Calculated properties

Compound & Space group & Case & Functional & Calculated band gap E$_{g}$ [eV] \\
\hline
gamma-Ge3N4 & Fd-3m & +2% uniaxial strain along [110], other dimensions held & hybrid DFT (HSE06) & 2.76 \\
orthorhombic CaBr$_{2}$ & - & biaxially strained by +2.4% in the (100) plane, cell otherwise fixed & DFT (PBEsol) & 4.49 \\